DFT results

- tetragonal Sb (No. 123): MS1 calculated E$_{g}$ 0.00 eV [measured: Sb (amorphous): band gap 0.1 eV]
- tetragonal CdHfF$_{6}$ (No. 123), P4/mmm order with 67% unlike pairs: HSE06 hybrid DFT calculated E$_{g}$ 6.50 eV
- monoclinic ZnHgSSe (No. 10): MS0 calculated E$_{g}$ 0.00 eV
- trigonal CsK$_{5}$P$_{2}$ (No. 156), on the lattice of RbK5P2: r²SCAN-L calculated E$_{g}$ 0.38 eV
- orthorhombic CBrN (No. 59), +0.8% biaxial strain in the (010) plane: rVV10 calculated E$_{g}$ 4.44 eV
- rhombohedral Ge$_{2}$STe (No. 160): GW (G0W0@PBE) calculated E$_{g}$ 0.31 eV
- tetragonal ScPt$_{5}$As (No. 123): GGA-PBEsol calculated E$_{g}$ 0.00 eV
- orthorhombic W$_{3}$MoO$_{12}$ (No. 25), at 8 GPa: GGA-PBEsol calculated E$_{g}$ 0.34 eV
- Rh2RuAl4 (R3m): HISS calculated E$_{g}$ 0.00 eV
- tetragonal NiNb$_{2}$O$_{6}$ (No. 136): GGA-PBEsol (remark: doubtful: two programs disagree under PBEsol) calculated E$_{g}$ 0.49 eV [measured: NiNb2O6 (columbite-type orthorhombic, Pbcn): band gap 2.2 eV]
- tetragonal RbKCdO$_{2}$ (No. 107), -1.5% biaxial strain in the (001) plane: r2SCAN meta-GGA calculated E$_{g}$ 1.99 eV
- rhombohedral COS (No. 160), +2% biaxial strain in the (10-10) plane: HSE06+D3 calculated E$_{g}$ 6.22 eV